First-principles data

formula, case, theory, "change in the cell's outward dipole (after the step, with any gaseous product gone, from the surface before the step) [e Å]"
silicon (100) surface in the 2×1 reconstruction with one hydrogen atom at each end of every dimer, "etch step (*Si)2(*SiH)Si• + CF3I(g) → (*Si)2(*SiH)SiI + CF3(g) (the dangling bond taking I from CF3I), simulation cell of 1.18 nm²", r2SCAN+rVV10, -0.11